An H atom (neighbours Zn at 1.65 Å (which has 3 O), In at 2.08 Å (5 O); nearest O at 2.48 and 2.62 Å) at interstitial H (charge 0; as H on metal; nearest metals Zn at 1.6 Å, In at 2.1 Å, Zn at 3.2 Å, In at 3.5 Å and Ga at 3.6 Å) in low-density amorphous structure of InGaZnO<sub>4</sub> at 4.75 grams per cubic centimetre was studied in LAK on r²SCAN geometries (remark: a learned potential made the glass; the structure isn't a minimum in HSE06; this form is never the stable one in HSE06), where its net s spin on the atom (in its PAW sphere) equals 0.145 electrons.